First-principles data

| formula | space group | theory | remark | result |
|---|---|---|---|---|
| BaRhSb | P21/c | r2SCAN+rVV10 | - | CIE L* 72; CIE 1976 a* coordinate -1; b* value 5; chroma C* 5 |
| KCeI₄ | C2/m | r2SCAN+rVV10 | - | magnetic moment per atom 0.0 μ_B/atom |
| LaNb₄O₆ | P4/mmm | r2SCAN meta-GGA | - | imaginary dielectric function ε2 (interband only) at 0.5 eV 9.2; imaginary dielectric function ε2 (interband only) at 0.75 eV 24; imaginary dielectric function ε2 (interband only) at 1 eV 21; imaginary dielectric function ε2 (interband only) at 1.25 eV 17; imaginary dielectric function ε2 (interband only) at 1.5 eV 12; imaginary dielectric function ε2 (interband only) at 2 eV 16 |
| Ti₅Si₃N | P6₃/mcm | r2SCAN meta-GGA | - | average volume of titanium atoms by Bader partitioning 9.9 Å3; average volume of silicon atoms by Bader partitioning 20.7 Å3; average volume of nitrogen atoms by Bader partitioning 10.8 Å3 |
| Ag3CrTi3S8 | R-3m | HSE06 hybrid DFT | - | theoretical lowest direct bandgap 0.86 eV |
| Y2P | R-3m | r2SCAN+rVV10 | - | ratio of absorption cross-section to particle volume for a small sphere suspended in water at wavelengths of 400 to 700 nm 21 μm²/μm³; ratio of absorption cross-section to particle volume for a small sphere suspended in water at wavelengths of 700 to 1350 nm 9.7 μm²/μm³ |
| VSi | P2₁3 | r2SCAN meta-GGA | - | V 3d PDOS at EF (states/eV/V atom) 0.72; Si 3p PDOS at EF (states/eV/Si atom) 0.091 |
| NiSn₂F₆ | C2/c | r2SCAN+U | elastically unstable | crystallographic density Dx 4.74 g/cm³ |
| YbSbO₄ | P1̄ | r2SCAN meta-GGA | - | shortest Sb–O bond length 1.94 Å; shortest Yb–O bond length 2.16 Å |
| BaIrCuGa2 | P4/mmm | r2SCAN meta-GGA | - | theoretical bandgap 0.0 eV |
| KDy₂Cl₇ | P2₁/c | r2SCAN+rVV10 | - | elastic stiffness constant C46 -0.3 GPa |
| ThCr2Si2-type PrCo₂P₂ | - | r2SCAN meta-GGA | - | resistivity–mean free path product along the worst axis 13.8 ×10⁻¹⁶ Ω m²; current spin polarisation P 21 % |